Simulation summary

According to DFT (PBEsol), grain-boundary Zn in fcc Al, S11 (113)[1-10] symmetric tilt boundary (A = 0.93 nm² per solute) (remark: the same calculation in r2SCAN missed its lab check) has an energy change on moving the solute from a substitutional site in bulk Al to the most stable segregation site of -0.06 eV.